DFT results

Formula & System & Functional & Remark & C 1s BE (vs. E$_{vac}$ of the adsorbate-free surface, one-point calibration to experiment) [eV] \\
\hline
α-cristobalite SiO2(101) with 4.9 single silanols per nm² & C atom (in C7H11Ru; bonded to 3 C and Ru; one of 2 alike) of the adsorbed product of the step O-H* + Ru(EtCp)(dmpd) → O-Ru(dmpd)* + EtCpH (dmpd = 2,4-dimethylpentadienyl), coverage 0.61 per nm² & HSE06 ΔSCF on r2SCAN+rVV10 geometries & its lab check passed, but had no case like this; the product may have lower forms & 290.84 \\